DFT results

MACE-MPA-0 (machine-learned potential) run on Ti2PbBaO6 (No. 99) finished: mean atomic volume = 14.3 A^3/atom
PBE run on Fe3C2 (No. 139), (001) biaxial strain, ε = +0.5% finished: mean atomic volume = 9.3 A^3/atom